Calculations on WIr4Al3 [P4/mmm, tetragonal] (on the lattice of WCu4Al3) with r²SCAN+SOC yield a density of electronic states g(E) within roughly 0.2 eV on either side of the Fermi level of 0.281 states/eV per atom.